Calculated properties

compound; symmetry; functional; ρ × λ (worst axis) [×10⁻¹⁶ Ω m²]
BaPt4Ga4; P42/nmc, no. 137; r2SCAN; 23.9
CaGaGe3; P21/m, no. 11; r2SCAN; 63.6
SrAu2Zn3; P6/mmm, no. 191; r2SCAN; 14.6
BaMg2Ge2; I4/mmm, no. 139; r2SCAN; 65.1